Computed values

r2SCAN+SOC gives Rb2PO3F (space group Pnma) a valence spin splitting of 0.00 meV, a valence spin splitting coefficient α of 0.00 eV Å, a conduction spin splitting of 0.00 meV and a conduction spin splitting coefficient α of 0.00 eV Å.